Mg4Sn3SiN8 (space group R3m) was studied in PET-OMAD-S (machine-learned potential), where its formation enthalpy equals -0.48 eV per atom.
CoIr$_{3}$ (space group Pm$\bar{3}$m, no. 221) was studied in PET-OMat-S (machine-learned potential), where its elastic-constant Debye temperature T$_{D}$ equals 407.3 K.
Within DFT-PBEsol, the (11-20) surface of InGaPSb (space group P3m1) (6.3 Å film) is found to have a calculated E$_{g}$ of 0.63 eV.
Within SCC-DFTB (tight binding), the (111) surface plane of metallic silver (space group Fm$\bar{3}$m, no. 225) (21.1 Å film) is found to have a surface formation energy of 1.09 J/m². Experimentally, Ag (Fm-3m) has a mean surface energy of 1.13 J/m².
Within DFT (r2SCAN), the (11$\bar{2}$0) surface plane of Ni$_{2}$AsBi (space group P$\bar{6}$m2, no. 187) (3.8 Å film) is found to have a calculated E$_{g}$ of 0.00 eV.
Within DFT-PBEsol, ordered PbS$_{0.5}$Se$_{0.5}$ (space group P2/m, no. 10) is found to have an atomic volume of 27.0 Å3/atom.
Within DFT-PBEsol, oxygen on the carbon site in HfNb$_{2}$CN$_{2}$ (space group P$\bar{3}$m1, no. 164) (1 in 4) is found to have a unit-cell parameter a of 3.144 angstrom, a cell length c of 7.723 angstrom, an average nearest-neighbor distance at the 6-coordinate dopant site of 2.372 angstrom and a relative change in volume per atom of 0.421 %.
Within DFT-PBEsol, the (010) surface plane of TiGeO$_{4}$ (space group Cmmm, no. 65) (9.6 Å film) is found to have a surface formation energy of 1.14 J/m².